wurtzite ZnO (P63mc), Cu on Zn's site next to Sn on Zn's site, charge +2, spin 1/2, about C1 symmetry, nucleus: Cu with 4 O at 1.89 to 2.30 Å, part of the defect and with the most spin / r2SCAN on HSE06 geometries (remark: transition-metal guests' couplings missed their lab check; the orbital term is left out, and may be large) / ⁶³Cu anisotropic hyperfine constant b (A∥ = a + 2b) -238 MHz
monoclinic HfO2 (P21/c), Ba on Hf's site next to interstitial Cu, charge 0, spin 1/2, about C1 symmetry, nucleus: Cu with 4 O at 1.90 to 1.93 Å and 2 Hf at 2.55 to 2.56 Å, part of the defect and with the most spin / PBEsol on HSE06 geometries (remark: transition-metal guests' couplings missed their lab check; the orbital term is left out, and may be large) / ⁶³Cu anisotropic hyperfine constant b (A∥ = a + 2b) -199 MHz
diamond-cubic Ge (Fd-3m), substitutional Cu (Cu_Ge), at the measured lattice, charge -2, spin 1/2, about Cs symmetry, nucleus: Cu with 4 Ge at 2.30 to 2.35 Å, part of the defect, 2.35 Å from the atom with the most spin / HSE (remark: transition-metal guests' couplings missed their lab check; probably depends on the cell's size; sensitive to the k-mesh; rough, as it's sensitive to the k-mesh; the orbital term is left out, and may be large) / ⁶³Cu anisotropic hyperfine constant b (A∥ = a + 2b) 53.1 MHz